Computed values

| compound | symmetry | theory | result |
|---|---|---|---|
| PrZn₂Ga₂ | I4/mmm | r2SCAN meta-GGA | Fermi velocity 9.05 10⁵ m/s; plasma frequency along a 5.39 eV; plasma frequency along b 5.39 eV; plasma frequency along c 5.09 eV |
| Dy₂Rh₁₂As₇ | P-3 | r2SCAN meta-GGA | Fermi velocity 2.13 10⁵ m/s |